Simulation summary

intermetallic ZrAg2 (space group I4/mmm, No. 139), fixed YAg2 cell by LDA (VWN) => DOS near E_F (about ±0.2 eV) 0.643 states/eV per atom, Fermi velocity averaged over the Fermi surface 2.147 10⁵ m/s
intermetallic MgY2Rh (space group P4/mmm, No. 123) by LDA+SOC => DOS near E_F (about ±0.2 eV) 0.854 states/eV per atom
intermetallic Ti2NbNi (space group P4/mmm, No. 123) by mBEEF => DOS near E_F (about ±0.2 eV) 0.997 states/eV per atom, Fermi velocity averaged over the Fermi surface 3.259 10⁵ m/s
vanadium niobium antimonide V2NbSb (space group Ama2, No. 40), fixed Ti2NbSb cell by hybrid DFT (HSE06) => DOS near E_F (about ±0.2 eV) 0.282 states/eV per atom